* NbWSe2Te2 (Cm): rVV10 B_0 43 GPa
* Ni2Ge3O8 (C2/m): MACE-MPA-0 (machine-learned potential) B_0 137 GPa
* Ti3W4 (R-3m): EAM (force field) B_0 184 GPa
* SnC5Si2 (I-4): DFT (PBEsol) B_0 224 GPa